Calculations on an O atom (bonded to 1 In, 1 Ga and 1 Zn; 2.59 Å from the defect) at an O vacancy holding one H (charge +1; as H on metal; the missing O was bonded to 1 Ga and 2 Zn; nearest metals Ga at 1.9 Å, Zn at 2.1 Å, Zn at 2.2 Å, Zn at 3.0 Å and Ga at 3.0 Å) in amorphous InGaZnO4 with a low mass density of 5.24 g cm⁻³ with DFT (r2SCAN) (remark: not checked against measurements; a learned potential made the glass; includes a lasting rearrangement of the glass; without the cell's charged background, about 0.2 eV higher per unit of positive charge; with the core hole its sign may differ) yield an initial-state ΔBE(O 1s) vs. the O mean in the defect-free film of 0.09 eV and an O 1s binding energy shift in the initial-state approximation, relative to the same atom without the defect of 0.07 eV.